Task: estimate the a mean-field microkinetic model on optB88-vdW//rev-vdW-DF2 (worse than guessing on published processes) result for non-plasma ALD of ruthenium on (0001)-oriented ruthenium with N<sub>2</sub>O dosed after each Ru(C<sub>6</sub>H<sub>6</sub>)(tmm) pulse (doses: 10 Pa for 2 s then 100 Pa for 10 s, with 5 s purges, tmm: trimethylenemethane) (remark: this model missed its lab check; the model has no sink for the precursor's carbon, so any that stays limits growth; self-limited growth, with solid C favoured).
Answer: net Ru growth per cycle (300 °C) 2.6 atoms/nm²